Computed values

Compound; Case; Method; Computed largest spacing between adjacent energy levels near the Fermi level [eV]; Computed energy of the lowest unoccupied state relative to the highest occupied state [eV]
gahnite (Al2O4Zn); As-for-Al substitution, substituted fraction x = 1/16; M05-2X; 7.014; 7.014